First-principles data

Task: estimate the MACE-MPA-0 (machine-learned potential) result for trigonal Ir2Al3 [P-3m1, no. 164].
Answer: average volume per atom 15.9 Å3/atom

Task: estimate the HSE06 result for monoclinic Y4Sc2C3 [C2/m, no. 12].
Answer: average volume per atom 21.3 Å3/atom